(110) ordered Mg2.5Zn0.5Ga2 surface (space group P4/mmm), 4.7 Å thick film | DFT-HSE06 | near-Fermi-level density of states (DOS, window half-width ≈ 0.2 eV): 0.273 states/eV per atom
BiInCs2I6 (space group R-3) | DFT-HSE06 | V/N: 50.3 A^3/atom
Pd12ScLa3 (space group P4/mmm), neutral Pd vacancy (site 3 of 5), supercell size: 32 atoms, reference: pure elements | r2SCAN+SOC (remark: doubtful: it includes the strain energy of another functional's geometry) | ΔEf: 1.33 eV
SnHf2 (space group Cmcm) | DFT-r2SCAN | calculated density: 12.39 g cm⁻³ | mean nearest-neighbour (NN) spacing: 2.906 Å | average bond length from Hf to its 11 closest atoms: 3.138 Å
HfSeHBr (space group R3m), sheet, 3 layers | r2SCAN+D3(BJ) | cleavage energy: 0.51 J m⁻²
Mo2As2P (space group Imm2) | DFT-r2SCAN | V/N: 17.1 A^3/atom
Ti3ZnCN (space group P-3m1), neutral Zn-on-Ti antisite (next to 3 N), 48-atom cell, from the pure elements | DFT-HSE06 (remark: doubtful: it includes the strain energy of another functional's geometry) | ΔEf: 2.39 eV
CaLa2ZrO6 (space group R-3) | MACE-MPA-0 (machine-learned potential) | V/N: 15.4 A^3/atom
(001) MnLiF4 surface (space group P21/c), 13.1 Å thick film | LDA+U | ionization potential: 7.69 eV
ordered WSe1.5Te0.5 (space group P2/m), ultrathin sheet, 1-layer slab | rVV10 (remark: doubtful) | electron affinity: 3.93 eV
(100) HgCdOSe surface (space group Pca21), 13.4 Å thick film | HSE12s+SOC | calculated VBM–CBM gap: 0.91 eV
Ag3Pd4 (space group Immm) | SevenNet-l3i5 (machine-learned potential) | enthalpy of formation: -0.05 eV per atom
SrAg6Zn6 (space group C2/m) | GAM | near-Fermi-level density of states (DOS, window half-width ≈ 0.4 eV): 0.333 states/eV per atom
(100) Zn2MnN3 surface (space group Cmc21), 14.1 Å thick film | DFT-HSE06 (remark: not the ground state; doubtful: this k-mesh is coarse for a metal) | ionization potential: 5.27 eV
Ni3Pt4 (space group R3), neutral Pt-on-Ni antisite defect, Pt-rich limit, 28-atom supercell | N12 (remark: doubtful: it includes the strain energy of another functional's geometry) | ΔEf: -0.10 eV
LaBaTe2 (space group R3m), neutral La-on-Ba antisite defect, cell size N_atoms = 28 | DFT-HSE06 | near-Fermi-level density of states (DOS, window half-width ≈ 0.4 eV): 0.459 states/eV per atom
ilmenite-type zinc metatitanate, substitutional Ga on the Zn site, substitution level 1/8 | DFT-HSE06 (remark: doubtful: the k-mesh, or the interpolation on it, may be too coarse) | calculated largest spacing between adjacent energy levels near the Fermi level: 4.245 eV | calculated occupied-unoccupied gap: 0.182 eV; vs expt.: undoped ZnTiO3 (R-3): band gap 3.06 eV
Ni2Co6Fe (space group Immm) | DFT-r2SCAN | magnetic moment per atom: 1.70 μ_B/atom
Ni5Fe2 (space group C2/c) | DFT-r2SCAN | enthalpy of formation: -0.05 eV per atom
Co5Se8 (space group I-4m2), neutral interstitial Se, cell size N_atoms = 26 | DFT-PBEsol (remark: doubtful: the cell isn't fully relaxed) | near-Fermi-level density of states (DOS, window half-width ≈ 0.4 eV): 0.590 states/eV per atom
Mg4Pd2GaAl (space group P-6m2), Au substituting for Pd (next to 3 Al and 8 Mg), 1 in 8 | r2SCAN+SOC (remark: doubtful) | substitutional energy: 0.17 eV
Ca4Bi4O8IBr2Cl (space group P1) | optB88-vdW (remark: doubtful: it includes the strain energy of another functional's geometry) | formation energy referenced to the Cm phases of Ca4Bi4O8IBr3 and Ca4Bi4O8ICl3: 1.496 meV atom⁻¹
HfCu2In (space group Fm-3m), (110) surface, 6.7 Å film | PET-OMAD-S (machine-learned potential) | E_surf: 1.44 J m⁻²
Al4Ni3Co3Ta2 (space group I4/mmm) | WC | calculated VBM–CBM gap: 0.00 eV